First-principles data

According to rev-vdW-DF2//r2SCAN+rVV10, RuO4 adsorbed on a full inhibitor layer of HCOOH (bound by HCOOH → CHO2* + ½ H2; 6.7 per nm²), less one molecule per cell, on clean Cu(111) (1.48 nm² of surface per supercell) (remark: not checked against measurements) has an adsorption energy of the intact molecule, negative when bound of -1.74 eV. At the r2SCAN+rVV10 level, HfCl4 adsorbed on a full inhibitor layer of butylamine (bound by BuNH2 + OH* → C4H10N* + H2O; 4.2 per nm²), less one molecule per cell, on amorphous HfO2 with 6.7 OH per nm² (1.19 nm² cell) (remark: not checked against measurements; includes a rearrangement of the surface; one patch of a glass that a learned potential made) shows an adsorption energy of the intact molecule, negative when bound of -2.02 eV. According to r2SCAN+rVV10, HfCl4 adsorbed on a full inhibitor layer of 2,2,6,6-tetramethyl-3,5-heptanedione (enol) (bound by Hthd → C11H19O2* + ½ H2; 1.9 per nm²), less one molecule per cell, on clean Ru(0001) (1.57 nm² of surface per supercell) (remark: not checked against measurements) has an adsorption energy of the intact molecule, negative when bound of -3.04 eV. At the optB88-vdW//r2SCAN+rVV10 level, MoCl5 adsorbed on model native oxide of Mo: a-MoO$_{3}$, 4.1 OH nm⁻² (1.46 nm² of surface per supercell) (remark: not checked against measurements; one patch of a glass that a learned potential made) shows an adsorption energy of the intact molecule, negative when bound of -1.20 eV.